rev-vdW-DF2 predicts that atomic Cl adsorbed on Co(0001), with a full layer of H in fcc hollows (coverage 1.19 per nm²) has a shortest bond from adsorbate Cl to surface Co of 2.38 Å.